Calculated properties

* CH$_3$N(CH$_3$)CH$_2$CHCH$_2$/NiSi(111) with mixed Ni/Si termination: rev-vdW-DF2 (remark: this method missed its lab check) ΔE$_{ads}$ (negative for stable adsorption) -2.39 eV, formation energy relative to CH$_4$(g), NH$_3$(g) and H$_2$(g) 2.95 eV
* amorphous SiO2 with 4.1 OH per nm², reaction EtOH → OEt* + H* (by O-H scission, opening one of the surface's Si-O bonds; EtOH = ethanol), 1.45 nm² cell: HSE06-D3(BJ)//r2SCAN+rVV10 (remark: r2SCAN+rVV10 missed its lab check on barriers; a lower path may exist; one patch of a glass that a learned potential made; the slab has a lower form) transition-state energy relative to the adsorbed state 1.46 eV, TS energy relative to separated reactants 0.45 eV
* Al→Rh substitution (Al in place of Rh) at the Σ3 (112)[1-10] symmetric tilt GB in CsCl-structure RhAl, one antisite atom per 0.87 nm²: DFT-PBEsol (remark: not checked against measurements) embrittling potency per antisite atom in the Rice-Wang model, in the sign convention negative = embrittler and positive = cohesion enhancer, for the most stable site on either fracture surface -1.69 eV
* gaseous SiMe3(NH2)⁺, doublet, cation of: aminotrimethylsilane: ωB97X-D3(BJ) ∠(C–Si–N)_max 106 deg
* reaction (MeCp)* + O* → cyclo[C(CH2)CHCHCHCH]* + OH* on Ir(211): harmonic transition-state theory on r2SCAN+rVV10//rev-vdW-DF2 (remark: the same calculation in rev-vdW-DF2 missed its lab check on barriers) log10 of the site-normalized forward rate constant in s⁻¹ at unit coverages, 200 °C -1.3, log10 of the site-normalized forward rate constant in s⁻¹ at unit coverages, 300 °C 1.2, log10 of the site-normalized forward rate constant in s⁻¹ at unit coverages, 400 °C 2.9, log10 of the reverse reaction rate per site in s⁻¹ at unit coverages and 300 °C -1.6
* loss of one H atom from surface-bound Ta(CH$_3$CH(CH$_2$)CH$_3$)F$_4$ yielding Ta(CH$_3$C(CH$_2$)CH$_3$)F$_4$ and H adsorbates on aluminum-terminated Al$_3$Ta(110): RPBE//rev-vdW-DF2 (remark: this method puts whole depositions too far uphill) reaction energy with each species adsorbed separately 0.50 eV
* ZnSe, substitutional P on the Zn site: G0W0@r2SCAN + r2SCAN relaxation energies (remark: a charge may not be stable; an unsure finite-size correction; the host's gap may be too narrow; not converged with the cell's size; not checked against measurements) (3+/2+) CTL above the VBM 0.40 eV
* gas-phase bond cleavage in XeF$_3$⁻ yielding XeF$_2$ + F⁻: ωB97M-V//ωB97X-D3(BJ) (remark: not checked against measurements) dissociation energy D_0 1.04 eV
* SiH$_3$N(CH$_3$)$_2$* → SiH$_2$N(CH$_3$)$_2$* + H* on the Si-terminated (10-11) surface of hexagonal MoSi$_2$: rev-vdW-DF2 (remark: this method missed its lab check) E$_{TS}$ − E$_{IS}$, with the adsorbed reactant as initial state 0.52 eV, transition-state level on the energy profile, with the gas-phase reactant as zero -0.19 eV
* clean W(110), (dimethylamino)dimethyl(octyl)silane adsorbed, 1.48 nm² cell, gas at 10 Pa: transition-state theory on rev-vdW-DF2//r2SCAN+rVV10 (remark: this method missed its lab check on desorption; crowded by its periodic images) log10 of the equilibrium site occupancy (fraction of sites) by the intact molecule at 250 °C, neglecting reactions 0.0
* Rh2Si (Pnma), stoichiometric crystal: PBEsol + transition-state theory with r2SCAN vibrations (remark: the same calculation in r2SCAN missed its lab check on diffusion in compounds; a lower path may exist) E$_a$ of the formula-unit net-transport diffusivity (not tracer) at 300 °C, ∥ c 4.41 eV, log10 of the mass-transport (not tracer) diffusion coefficient of whole formula units in cm²/s at 100 °C along the c axis -59.4, log10 of the mass-transport (not tracer) diffusion coefficient of whole formula units in cm²/s at 300 °C along the c axis -38.6, log10 of the mass-transport (not tracer) diffusion coefficient of whole formula units in cm²/s at 400 °C along the c axis -32.8
* aqueous [Ce(C2H5NO2)(OH)(H2O)5]³⁺, distorted dodecahedral, singlet, ligand bound by 2 carboxyl O, protonated at amine N; ligand, in any protonation state: glycinate: B3LYP-D4/C-PCM with no outer waters O–H bond length for the most positively charged H 0.971 Å, E$_{ZPE}$ 560.4 kJ/mol, coordination number of Ce 8
* YCl$_2$(SH) → YCl$_2$ + SH (gas phase): B2GP-PLYP-D3(BJ)//ωB97X-D3(BJ) (remark: not checked against measurements) bond strength (BDE, 0 K) 3.97 eV
* amorphous In-Ga oxide (In:Ga = 3:1), O atom (neighbours Ga at 1.82 Å (which has 4 O), In at 2.06 Å (5 O), In at 2.22 Å (6 O)), defect-free, quenched sample 4, 1 eV broadening, energy scale calibrated to ZnO's measured peak: LAK with a full core hole on r2SCAN geometries (remark: not checked against measurements; a learned potential made the glass) peak absorption cross section at the oxygen K edge (1st peak out of 4) 1.03 Mb, cross section at the 2nd of 4 maxima in the O K-edge NEXAFS 0.65 Mb, σ$_{abs}$ at the 3rd of 4 O K-edge peaks 0.58 Mb, O K-edge XAS intensity at the top of peak 4 of 4 (as a cross section) 0.56 Mb
* B1 MgO with 1 substitutional Be on the Mg sublattice per 16-formula-unit supercell, (001) film at 0% biaxial strain, space group R3m, pseudocubic axes a ≤ b: r2SCAN+rVV10 (remark: not checked against measurements; includes local shifts around the defects) mean Mg polar displacement along the a axis 0.017 Å, b component of the average Mg polar displacement 0.017 Å, average c-axis polar displacement of magnesium atoms 0.017 Å, ionic polarization P$_{ion}$ (nominal charges) 11.3 μC/cm²
* Zn/Ti co-substituted wurtzite AlN with cation-site fractions of 8.33% Zn and 8.33% Ti, (0001) film at -2% biaxial strain, one quasi-random Al40Zn4Ti4N48 cell, single domain: DFT-PBEsol (remark: the same calculation in r2SCAN+rVV10 missed its lab check) substrate-clamped piezoelectric constant d$_{33}$,f in the out-of-plane direction 3.77 pm/V